First-principles data

| formula | symmetry | case | theory | remark | result |
|---|---|---|---|---|---|
| orthorhombic Pb3CdSeTe3 (010) | Amm2 | 22.0 Å slab | HSE06 hybrid DFT | doubtful: the cell's symmetry or starting geometry may have kept it from a lower structure | mean distance to the nearest neighbour 2.955 Å |
| tetragonal Au5Ag | P4/mmm | - | optPBE-vdW | - | density of states within about 0.4 eV of the Fermi level 0.301 states/eV per atom |
| cubic CoPSe (001) | P2_13 | 5.5 Å slab | HSE06 hybrid DFT | - | ionization energy 5.19 eV |
| monoclinic Rb5TlCl2Br4 | Cm | - | DFT (PBEsol) | - | formation energy -1.74 eV/atom |
| tetragonal YCu2Ga2 | P4/nmm | neutral point defect Ga_Cu (4-fold site), 30-atom simulation cell | r2SCAN meta-GGA | - | mean outward shift of the defect site's first shell of neighbours 0.091 Å; largest shift of a host atom 0.093 Å |
| tetragonal AgCu2MnSe4 | I-42m | - | optB88-vdW | doubtful: it includes the strain energy of another functional's geometry | formation energy -0.18 eV/atom |
| Mo2STe3 | Pmn21 | - | rev-vdW-DF2 | - | mean electron effective mass 0.55 m_e |
| tetragonal Nb5S2 | I4/mmm | neutral point defect Vac_Nb (4-fold site), 35-atom simulation cell | GFN1-xTB (tight binding) | - | density of states within about 0.4 eV of the Fermi level 1.725 states/eV per atom |
| trigonal CaMg5As4 (11-20) | P-3m1 | 8.6 Å slab | r2SCAN meta-GGA | - | electron affinity 3.12 eV |
| cubic ZrNi4In | F-43m | point defect Pd_Ni, 1 out of 16 | DFT-LDA | doubtful: it includes the strain energy of another functional's geometry | substitution energy -0.04 eV |
| tetragonal AgIn2Sn2 | I4mm | neutral point defect In_Ag, 25-site supercell, all Δμ = 0 relative to the elemental phases | DFT (PBEsol) | - | formation energy 0.23 eV |
| tetragonal Zr5NbAu2 | P-4m2 | - | OFR2 | - | calculated band gap 0.00 eV |
| trigonal ordered Hg0.5Zn0.5S0.75Te0.25 (11-20) | P3m1 | 10.1 Å slab | r2SCAN meta-GGA | - | electron affinity 4.23 eV |
| tetragonal Zr4FeGa (110) | P4/mcc | 4.6 Å slab | r2SCAN meta-GGA | - | work function 3.39 eV |
| monoclinic PtPdZn4 (100) | C2/m | 4.1 Å slab | r2SCAN meta-GGA | doubtful | work function 3.56 eV |
| monoclinic Ga3PAs2 | Pm | - | DFT (PBEsol) | - | bulk modulus 75 GPa |
| tetragonal CrFe4Ir4 | I4/mmm | - | MACE-MPA-0 (machine-learned potential) | - | bulk modulus 202 GPa |
| monoclinic Ni2Cu (001) | C2/c | 8.1 Å slab | DFT (PBEsol) | - | net magnetic moment 0.33 μB/atom |
| cubic Nb4GeSe8 (001) | F-43m | 15.6 Å slab | HSE12 | - | calculated band gap 0.00 eV |
| gupeiite (Fe3Si) | - | point defect Pd_Fe (next to 8 Fe), 8.33% Pd substitution | r2SCAN meta-GGA | - | density of states within about 0.4 eV of the Fermi level 0.714 states/eV per atom; spin polarisation near the Fermi level -56.61 %; net spin moment of the cell 25.61 μB; largest spin moment on one atom 2.729 μB |
| tetragonal Li2RaSiS4 | I-42m | - | r2SCAN meta-GGA | - | lattice constant a 6.649 Å; lattice constant c 8.285 Å; density 3.593 g/cm³; mean distance to the nearest neighbour 2.378 Å; shortest distance between two atoms 2.133 Å |
| tetragonal Cd4FeOSe4 (100) | I-4 | 4.5 Å slab | r²SCAN+rVV10 | - | ionization energy 5.24 eV |
| monoclinic Ba3LaO4 | C2/m | neutral point defect Vac_O (next to 5 Ba and 1 La), 32-atom simulation cell | DFT (PBEsol) | - | density of states within about 0.4 eV of the Fermi level 0.338 states/eV per atom |
| NbRhAl2 | P4/mmm | (110) surface, 8.3 Å film | r2SCAN meta-GGA | - | density of states within about 0.2 eV of the Fermi level 0.599 states/eV per atom |